1. bixbyite Sc<sub>2</sub>O<sub>3</sub>, defect pair of a Zr-for-Sc substitution and an Al-for-Sc substitution, charge -1, on the Sc site with 6 O at 2.12 Å and the Sc site with 6 O at 2.08 to 2.16 Å, atom: Al with 6 O at 1.89 to 1.99 Å, part of the defect: PBEsol ΔSCF on r²SCAN geometries (remark: such values missed their lab check, which had only other elements) Al 2p core-level binding energy shift relative to substitutional Al on the Sc site in charge state 0 -0.36 eV
2. monoclinic ZrO2 (P21/c), Nb on Zr's site next to Y on Zr's site, charge -1, spin 1/2, about C1 symmetry, nucleus: O with 1 Nb at 2.02 Å and 2 Zr at 2.09 to 2.14 Å, 2.02 Å from the atom with the most spin: HSE06 hybrid DFT oxygen-17 hyperfine interaction tensor eigenvalue closest to zero -3.48 MHz, ¹⁷O HFC principal value A<sub>ii</sub> (second largest in magnitude) 6.05 MHz, oxygen-17 hyperfine interaction tensor eigenvalue farthest from zero 8.42 MHz, core spin-polarisation contribution to A<sub>iso</sub>(¹⁷O) 0.71 MHz
3. rutile SnO<sub>2</sub>, Zn-for-Sn substitution, charge 0, spin 1, about C2v symmetry, nucleus: Sn with 6 O at 2.03 to 2.08 Å, 3.59 Å from the atom with the most spin, mean of 4 alike: HSE06 hybrid DFT (remark: a lower, rearranged state exists; the isotropic part lacks core polarization) smallest-magnitude ¹¹⁹Sn A-tensor principal component 7.91 MHz, intermediate-magnitude principal value of the ¹¹⁹Sn hyperfine tensor 9.33 MHz, principal ¹¹⁹Sn hyperfine coupling constant of largest magnitude 9.67 MHz
4. SiO<sub>2</sub>(101) (α-cristobalite, 4.9 single silanols/nm²), band of the Si-O stretch of OH bonded to Si (mixed with the motion of the slab's own bonds; the lower in wavenumber of 2 such; 2 modes per cell) at the reacting site after the step O-H* + SiMe3(NC4H8) → O-SiMe2(NC4H8)* + CH4, cell area 1.6 nm²: rev-vdW-DF2 (remark: not checked against measurements; the product may have lower forms) IR intensity per cell from the dynamic dipole normal to the surface 110 km/mol
5. hydroxylated monoclinic HfO<sub>2</sub>(001) (bridging OH density 7.6 nm⁻²), band of the O-H stretch of hydrogen-bonded OH bonded to two Hf (4 modes per cell), cell area 1.1 nm²: HSE06-D3(BJ) (remark: such values missed their lab check in r2SCAN+rVV10) intensity-weighted centroid of the harmonic frequencies 3570 cm⁻¹
6. volume diffusion of indium in rhodium: DFT (PBEsol) (remark: the same calculation in r2SCAN missed its lab check) energy penalty for substitutional occupancy by In relative to its most stable state there 0.00 eV, energy difference between the substitutional In–vacancy pair on Rh sites and the most stable state of In there 1.75 eV
7. amorphous In-Ga-Zn oxide (In:Ga:Zn = 2:1:2), O atom (bonded to 1 In and 3 Zn; 3.32 Å from the defect) at interstitial H (charge +1; as a hydroxyl; nearest metals Zn at 2.4 Å, In at 2.7 Å, In at 2.7 Å, In at 2.8 Å and Zn at 2.9 Å): LAK on r²SCAN geometries (remark: such values missed their lab check; a learned potential made the glass) ¹⁷O C_Q 3.09 MHz
8. the reaction SiH3Cl* → SiH2Cl* + H* on Si-terminated PtSi(011) (axes b < a < c) precovered with 5.1 F per nm², 1.58 nm² cell: harmonic transition-state theory on r²SCAN+rVV10//rev-vdW-DF2 (remark: the same calculation in rev-vdW-DF2 missed its lab check on clean surfaces' barriers; any barrier to entering the layer is left out) common logarithm of the reaction probability per surface collision from the gas phase at 300 °C, layer blocking not included -6.0
9. wurtzite BeO, interstitial K: DD-RSH-CAM (remark: the guest may have taken a host atom's site) K–O nearest-neighbour bond length for charge 0 2.12 Å
10. amorphous InZnO_x (In/Zn = 1/5), O atom (bonded to 2 In and 1 Zn; 3.46 Å from the defect) at interstitial H (charge -1; as a hydroxyl; nearest metals Zn at 2.5 Å, Zn at 2.5 Å, Zn at 2.5 Å, Zn at 2.6 Å and Zn at 3.1 Å): HSE06 on r²SCAN geometries (remark: such values missed their lab check; a learned potential made the glass; it may ionize in a larger cell; metals trap two of the electrons, and in HSE06 such forms are almost never as stable as charge +1) ¹⁷O C_Q 4.42 MHz
11. HfZrO4 (Pc), interstitial N, net spin 1 μB at charge +4 and 0 μB at charge +3, in a metastable form at charge +3: HISS (remark: one charge is never the lowest (negative U); an unsure charge correction; such values missed their lab check) relaxation energy in charge state +4, from the equilibrium geometry of charge state +3 1.82 eV, HR factor, q = +4, starting at the q = +3 geometry 47, effective vibrational quantum ħΩ at charge +4 along the generalized coordinate Q between charge states +4 and +3 35 meV, relaxation energy in charge state +3, from the equilibrium geometry of charge state +4 2.08 eV, HR factor, q = +3, starting at the q = +4 geometry 46, effective vibrational quantum ħΩ at charge +3 along the generalized coordinate Q between charge states +4 and +3 43 meV
12. oxygen adatom on the (110) face of RuAl with both aluminum and ruthenium in the terminating layer: rev-vdW-DF2 (remark: this method missed its lab check) ΔE<sub>f</sub> [H<sub>2</sub>O(g)/H<sub>2</sub>(g) reference] -0.77 eV
13. a-InGaZnO (In:Ga:Zn = 4:1:1), Ga atom (bonded to 4 O at 1.83 to 1.88 Å), no defects, quench #7: LAK on r²SCAN geometries (remark: such values missed their lab check; a learned potential made the glass) ⁷¹Ga quadrupolar coupling constant C_Q 11.5 MHz
14. a-InGaZnO (In:Ga:Zn = 1:3:6), O atom (bonded to 1 In, 2 Ga and 1 Zn; 2.58 Å from the defect) at an O vacancy (charge 0; the missing O was bonded to 1 Ga and 3 Zn; nearest metals Zn at 1.7 Å, Zn at 1.7 Å, Zn at 1.9 Å, Ga at 2.1 Å and Ga at 3.3 Å): r2SCAN meta-GGA (remark: such values missed their lab check; a learned potential made the glass) ¹⁷O C_Q 4.70 MHz, electric field gradient asymmetry parameter 0.49
15. CHCHCCHC* → CHCHCCH* + C* on Al-terminated NiAl(100): harmonic transition-state theory on optB88-vdW//rev-vdW-DF2 (remark: the same calculation in rev-vdW-DF2 missed its lab check on barriers) log10 k<sub>fwd</sub> (s⁻¹) at 200 °C 0.6, log10 k<sub>fwd</sub> (s⁻¹) at 300 °C 2.7, log10 k<sub>fwd</sub> (s⁻¹) at 400 °C 4.2, log10 of the reverse rate coefficient in s⁻¹ per surface site at 300 °C, for unit coverages of the reacting species -2.1
16. RhSi (Pnma), vacancy-mediated migration of Y, at a Rh lattice site with a paired Rh vacancy, cell axes ordered b < a < c: PBEsol on r²SCAN geometries (remark: not checked against measurements; may not be converged with the cell's size; the host rearranges differently round the pair and the lone vacancy) solute–vacancy binding energy (positive = attractive) 1.51 eV
17. Ta<sub>2</sub>O<sub>5</sub> (amorphous, 4.7 surface OH per nm²), C atom (in C9H24N3Zr; bonded to 3 H and N; one of 3 alike) of the adsorbed product of the step O-H* + Zr(NEtMe)4 → O-Zr(NEtMe)3* + HNEtMe, θ = 0.79 nm⁻²: r²SCAN on r²SCAN+rVV10 geometries (remark: one small patch, and a learned potential made the glass; the surface is metastable, as it has a lower form; the product may have lower forms) ground-state Bader charge of C 0.33 e, final-state Bader charge of C, including the core-hole charge -0.76 e, screening electrons gained by the adsorbate with the core hole (Bader count, which overstates charge transfer) 0.09, range of initial-state C 1s core-level shifts among like atoms (max − min) 0.29 eV
18. added Ir atom in a-SiCN:H (H content 21 at.%), charge: 0, configurational average over supercells: DD-PBE0 on r²SCAN geometries (remark: not checked against measurements; the glass is a bond-switching model; charge or spin leaves the guest in some cells; the guest binds to a flaw of the glass in some cells; the glass settles at the lowest site, which raises the barrier; a lower path may be missing) E<sub>m</sub> for migration 10 Å away from the lowest-energy site 5.15 eV
19. Si<sub>0.5</sub>Ge<sub>0.5</sub>(100)-(2×1):H with one H per dimer atom, O atom (in CH3O; bonded to C, and to Si of the surface) of reacted HCHO (turned into CH3O (with H from the slab, on Si)), θ = 0.82 nm⁻²: HSE06 ΔSCF on r²SCAN+rVV10 geometries (remark: not checked against measurements; one random arrangement of the alloy; other products may be lower) O 1s binding energy shift relative to O bonded to C in gas-phase HCHO -3.09 eV
20. anatase TiO<sub>2</sub> (I41/amd) doped with Cl on 1.56% of the O sites (9.1×10²⁰ cm⁻³), neutral dopant array, unrelaxed cell (undoped r2SCAN lattice), site symmetry m, SOC off: LAK on r²SCAN geometries (remark: not checked against measurements; another form is close in energy, and other methods may prefer it) number of free electrons per dopant atom 1
21. sapphire (Al<sub>2</sub>O<sub>3</sub>), Tc-for-Al substitution, charge +3, spin 1/2, about C1 symmetry, nucleus: Al with 6 O at 1.84 to 1.95 Å, 3.35 Å from the atom with the most spin: DD-PBE0 on HSE06 geometries (remark: the sign means little, as η is near 1) ²⁷Al quadrupolar coupling constant -2.98 MHz
22. beta-Si<sub>3</sub>N<sub>4</sub> (P6<sub>3</sub>/m), Hg-for-Si substitution, charge 0, spin 1, about Cs symmetry, nucleus: N with 3 Si at 1.72 to 1.73 Å, 4.79 Å from the atom with the most spin, mean of 2 alike: HSE06 hybrid DFT principal component of A(¹⁴N) with the smallest absolute value 0.64 MHz, ¹⁴N A-tensor eigenvalue of intermediate magnitude 0.68 MHz, A(¹⁴N) principal value (largest in magnitude) 5.77 MHz, core-polarization contribution to the ¹⁴N isotropic hyperfine coupling constant -1.61 MHz
23. ordered In<sub>0.75</sub>Al<sub>0.25</sub>As (P-43m), Cd-for-Al substitution, ordered alloy: DD-RSH-CAM + a hydrogenic model with r²SCAN's band mass (remark: spin-orbit coupling matters here, and is left out; this method missed its lab check) (0/-) acceptor level above the valence band 0.04 eV, (0/-) acceptor level below the conduction band 1.11 eV
24. gaseous Ti(OMe)3(SMe), name: (methanethiolato)trimethoxotitanium: G0W0@ωB97X-D3(BJ)//ωB97X-D3(BJ) (remark: not checked against measurements) vertical ionization energy from occupied level 1 (counted from the HOMO, degenerate levels as one) 8.5 eV, vertical ionization energy from occupied level 2 (counted from the HOMO, degenerate levels as one) 9.5 eV, vertical ionization energy from occupied level 3 (counted from the HOMO, degenerate levels as one) 10.6 eV, vertical ionization energy from occupied level 4 (counted from the HOMO, degenerate levels as one) 10.8 eV, vertical ionization energy from occupied level 5 (counted from the HOMO, degenerate levels as one) 11.1 eV, vertical ionization energy from occupied level 6 (counted from the HOMO, degenerate levels as one) 11.4 eV
25. OsSi (Pm-3m), freestanding (111) thin film (t = 0.42 nm), 5 atomic planes thick, silicon outermost on each side: PBEsol on rescaled r²SCAN geometries Fermi-level DOS per atom 0.826 states/(eV atom)
26. AlAs (F-43m), relaxed shear on the (111) plane in the [11-2] direction at a fixed hydrostatic pressure of −2 GPa, stress and strain measured from equilibrium at that pressure: r2SCAN meta-GGA true stress in shear at 21% strain 5.23 GPa, true stress in shear at 24.5% strain 5.73 GPa, true stress in shear at 28% strain 6.17 GPa, true stress in shear at 31.5% strain 6.57 GPa, true stress in shear at 35% strain 6.87 GPa, true stress in shear at 38.5% strain 7.07 GPa
27. Mn replacing Si at the (103)[010] STGB in C11b MoSi<sub>2</sub>, 1 solute atom per 0.99 nm²: RPBE (remark: not checked against measurements) solute binding energy at the most stable site relative to a substitutional site in bulk MoSi<sub>2</sub>, negative if bound -1.39 eV
28. Mo(110) slab with a p(2×1) array of O adatoms in threefold-coordinated hollows (½ monolayer), Cl atom (bonded to W, and to 2 Mo of the surface) of intact adsorbed WCl5, θ = 0.89 nm⁻²: r²SCAN ΔSCF on r²SCAN+rVV10 geometries (remark: not checked against measurements; partly dissociated, with a bond stretched by over 18%; at best metastable, as a reacted form is lower) Cl 2p3/2 BE shift, initial-state part (adsorbate-free surface WF added, reference: Cl bonded to H in gas-phase HCl) 0.63 eV
29. wurtzite AlN (P63mc), Ta on Al's site, net spin 0 μB at charge +2 and 1 μB at charge +1: HSE06 hybrid DFT ΔQ (+2/+1) 2.04 amu^½ Å, max. atomic displacement, +2/+1 0.13 Å
30. a-GeS<sub>2</sub>, reaction S-S + H2 → S-H + H-S of one molecule with one S-S bond, at one 2.05 Å bond picked for a low transition state and as typical, with the attacked S bonded to 1 S and 1 Ge, and the leaving S to 1 S and 1 Ge at an angle of 100° to the bond: transition-state theory on r²SCAN+rVV10 (remark: not checked against measurements; a learned potential made the glass; other bonds change too; may be several orders of magnitude too high; includes a lasting rearrangement of the glass; no tunnelling or back reaction) log10 of the reaction rate per bond in s⁻¹ at 25 °C, in equilibrium with the gas at 1 bar -29.5
31. a-WO<sub>3</sub>, reaction W-O + NH3 → W-NH2 + H-O of one molecule with one W-O bond, for one 1.94 Å W–O bond chosen for its low-energy transition state, attacked W coordinated by 5 O, leaving O by 2 W, W–O–W angle 105°: PBE0-D3(BJ) on r²SCAN+rVV10 geometries (remark: the same calculation in r2SCAN+rVV10 missed its lab check on reaction energies; a learned potential made the glass; other bonds change too; its cells are open ones, with large voids; the search is unsure in glasses with a metal; counted from a lower form of the glass) reaction energy ΔE referenced to the isolated molecule and the bare glass, negative if favorable -0.96 eV
32. Si(OH)<sub>3</sub>-Si(GeH<sub>3</sub>)<sub>3</sub>/HF<sub>2</sub>⁻ etch reaction (SiGe cluster model, Si-Si bond breaking, aqueous), with 3 extra explicit water molecules and 1 M etchant, via an associative route: PBE0-D3(BJ)/SMD//B3LYP-D4 (remark: this method missed its lab check; the change with temperature is unreliable) per-bond log10 TST rate (rate in s⁻¹) for 1 M etchant at T = 80 °C 3.1